DFT results

Compound & Space group & System & Method & Closest separation of the Sn atom pair [Å] \\
\hline
In7SnSb6As2 & #8 & well-separated dopants & DFT-PBE & 6.551 \\
Al7SnTe2Se2S4 & Cm & middle pair & PBE+D3(BJ) & 3.689 \\